DFT results

Crystal & Case & Functional & Remark & Arrhenius parameter E$_a$ of molecular desorption at 250 °C [eV] & log10 of the pre-exponential factor for molecular desorption in s⁻¹ at 250 °C & log10(k$_{des}$/s⁻¹) for molecular desorption at 150 °C & log10(k$_{des}$/s⁻¹) for molecular desorption at 250 °C & log10(k$_{des}$/s⁻¹) for molecular desorption at 350 °C \\
\hline
amorphous SiO$_2$ surface bearing 4.1 OH groups per nm² & tetrakis(dimethylamido)hafnium adsorbed on a full inhibitor layer of benzotriazole (bound by benzotriazole + OH* → C6H4N3* + H2O; 2.1 per nm²), 1.45 nm² cell & transition-state theory on r²SCAN+rVV10 & not checked against measurements; one patch of a glass that a learned potential made; the slab has a lower form; with estimated vibrations & 0.75 & 19.1 & 10.2 & 11.9 & 13.0 \\